With hybrid DFT (HSE06), we obtain for the point defect Ca(Si) in beta-silicon nitride (remark: this charge state isn't settled) a r_min(Ca–N), charge state q = +4 of 2.32 Å, a distance of the Ca atom from the lattice site, charge +4 of 1.99 Å, a r_min(Ca–N), charge state q = +1 of 2.25 Å, a distance of the Ca atom from the lattice site, charge +1 of 2.24 Å, a r_min(Ca–N), charge state q = 0 of 2.23 Å and a distance of the Ca atom from the lattice site, charge 0 of 2.23 Å.